Computed values

| Formula | Symmetry | Functional | Remark | Formation enthalpy [eV atom⁻¹] |
|---|---|---|---|---|
| PdCu2Sn2 | P-6m2, hexagonal | MS0 | - | -0.18 |
| ScCuAg2 | P4mm, tetragonal | DFT-HSE06 | - | -0.14 |
| Nb2Te | P4/nmm, tetragonal | HSE06+D3(BJ) | - | -0.40 |
| LiZn2GaS4 | I-42m, tetragonal | SOGGA | doubtful: it includes the strain energy of another functional's geometry | -0.89 |
| ordered Ga2Si0.5Ge0.5Se | I-4, tetragonal | PET-MAD-S 1.6+D3(BJ) (machine-learned potential) | - | -0.31 |
| LaAg4 | I4/mmm, tetragonal | DFT-HSE06 | - | -0.19 |
| ordered Cs0.5Rb0.5O | Imm2, orthorhombic | DFT-r2SCAN | - | -1.16 |
| AgBSeS | Cc, monoclinic | DFT-HSE06 | doubtful: it relaxed to a cell whose proportions differ from the given one's by over 8% | -0.25 |
| Mg3Y2Sc | P4/mmm, tetragonal | DFT (LDA) | - | -0.07 |
| V3Pd2 | I4/mmm, tetragonal | DFT (LDA) | doubtful: it includes the strain energy of another functional's geometry | -0.21 |
| Y6In3PN2 | C2/m, monoclinic | DFT-r2SCAN | - | -1.18 |
| ordered Sr3Sn0.5Si0.5O | Fm-3m, cubic | DFT-r2SCAN | - | -1.60 |
| ZrV2NbN4 | P4/mmm, tetragonal | DFT-r2SCAN | not the ground state | -1.35 |
| Heusler TiPd2Sn | Fm-3m, cubic | DFT-HSE06 | - | -0.77 |
| Y2SiS | I41/amd, tetragonal | DFT (LDA) | - | -1.58 |
| K2GeClBr3 | Immm, orthorhombic | DFT-HSE06 | - | -1.40 |